DFT results

According to r2SCAN+rVV10, a selenium substitutional on chlorine in Cu3TeS3Cl (R3m) (biaxial ε∥ = +0.8% on (0001), doping level 1/4) (remark: doubtful: it includes the strain energy of another functional's geometry) has a substitution energy of 1.69 eV.
At the DFT (PBEsol) level, a germanium substitutional on aluminum in AlIn3P4 (P-43m) (1-in-4 replacement) shows a substitution energy of 1.90 eV.
According to MACE-MPA-0 (machine-learned potential), a tin substitutional on indium in In2Ga4P3Sb3 (Pmm2) (1-in-4 replacement) has a substitution energy of 0.23 eV.
According to DFT (PBEsol), a platinum substitutional on nickel in fluorite-type NiSi2 (1-in-8 replacement) has a substitution energy of 0.12 eV.
According to RPBE, Cl substituting for N (site 2 of 4) in Hf5ZrN6 (P2/m) (1 in 12) (remark: doubtful: it includes the strain energy of another functional's geometry) has a substitution energy of 5.23 eV.
According to r2SCAN meta-GGA, Cd substituting for Li (site 2 of 2) in Li2TaNbO6 (R3) (1 in 8) (remark: doubtful: it includes the strain energy of another functional's geometry) has a substitution energy of 3.86 eV.
According to WC, a germanium substitutional on silicon in malayaite (CaSnSiO5) (1-in-4 replacement) (remark: doubtful: it includes the strain energy of another functional's geometry) has a substitution energy of 3.60 eV.
According to DFT (PBE), a cadmium substitutional on indium in InGaAl2O6 (R3) (1-in-4 replacement) has a substitution energy of 2.89 eV.